First-principles data

1. orthorhombic GeSe [#36]: r²SCAN+D4 E_form -0.2 eV/atom [experimental value: GeSe (Pnma): formation enthalpy = -50.3 kJ/mol (298.15 K, fluorine combustion calorimetry)]
2. tetragonal Ca₂Cl₁₃Cs₅Sn₂ [#107]: r²SCAN+rVV10 E_form -2.2 eV/atom
3. triclinic O₁₂Sr₄Te₂Zr [#2]: DFT (r2SCAN) E_form -2.5 eV/atom
4. hexagonal AlBa₃N₃ [#176]: DFT (r2SCAN) E_form -0.9 eV/atom
5. YOsSi [P4/nmm]: DFT (r2SCAN) E_form -0.7 eV/atom
6. LaY2Al4 [Immm]: DFT (r2SCAN) E_form -0.5 eV/atom
7. tetragonal BiF₄K [#123]: DFT (r2SCAN) E_form -2.8 eV/atom
8. orthorhombic AlBaPo₅ScSr [#36]: r²SCAN+rVV10 E_form -1.2 eV/atom
9. rhombohedral AlSe [#160]: r²SCAN+rVV10 E_form -0.8 eV/atom
10. monoclinic As₂O₇Sn [#15]: r²SCAN+rVV10 E_form -1.5 eV/atom
11. rhombohedral Al₂MgS₄ [#160]: DFT (r2SCAN) E_form -1.4 eV/atom
12. tetragonal Br₄Cs₂Eu [#139]: r²SCAN+rVV10 E_form -2.2 eV/atom
13. hexagonal RhSi [#194]: DFT (r2SCAN) E_form -0.7 eV/atom [experimental value: RhSi (P213): formation enthalpy = -122.17 kJ/mol, or -0.63312 eV/atom]
14. tetragonal Cs₃NaO₈W₂ [#81]: DFT (r2SCAN) E_form -2.3 eV/atom